Computed values

When a cadmium atom occupying an aluminum lattice site (Cd_Al) in AlCu [R3̄m] (1 in 16) is calculated with DFT (PBEsol), the density of states within about 0.4 eV of the Fermi energy is 0.309 states/eV per atom.

When In₂PSb [P3m1] is calculated with DFT (PBE), the cell parameter a is 4.441 Å, the c is 7.330 Å, the ρ is 5.073 g cm⁻³, the mean nearest-neighbour distance is 2.662 Å and the closest atom–atom distance is 2.589 Å.

When the (11-20) surface of Ge3C [P-6m2] (7.2 Å film) is calculated with DFT (PBEsol), the surface energy is 0.10 J/m^2.

We ran revPBE on an antimony atom occupying a titanium lattice site (Sb_Ti) in SrCaTi₂O₆ [I4̄2m] (1 in 8) (remark: doubtful: the moment doesn't fit the electron count, so bands are partly filled on this k-mesh) and found that its total spin moment per cell is 0.556 Bohr magnetons and its largest local magnetic moment (spin contribution) is 0.113 Bohr magnetons.

We ran PBE+D3(BJ) on the (001) surface of rock-salt BaS [Fm-3m] (16.1 Å film) and found that its surface energy is 0.47 J/m^2.

We ran DFT (PBEsol) on K₂MnF₄ [I4/mmm] and found that its cell parameter a is 4.166 Å, its c is 13.09 Å, its ρ is 3.057 g cm⁻³, its mean nearest-neighbour distance is 2.221 Å and its closest atom–atom distance is 2.083 Å. In experiments on it, a = 4.19, c = 13.2 Å (K2NiF4 type, tetragonal, X-ray powder diffraction) and the density is 3 g/cm³ (K2NiF4 type, pycnometry).

We ran EAM (force field) on the Nb(001) surface (9.9 Å film) and found that its surface energy is 2.35 J/m^2. When Nb (Im-3m) is measured, the mean surface energy is 2.1 J/m² (high temperature, printed temperature unit doubtful).

We ran DFT-LDA on a germanium atom occupying a phosphorus lattice site (Ge_P) in Ga₂NP [P3m1] (1 in 9) (remark: doubtful: it includes the strain energy of another functional's geometry) and found that its substitution energy is 1.53 eV.